First-principles data

Sc5Ni (C2/m) | PET-OMat-S (machine-learned potential) | lowest zone-center optical phonon frequency (negative if imaginary): 91.33 1/cm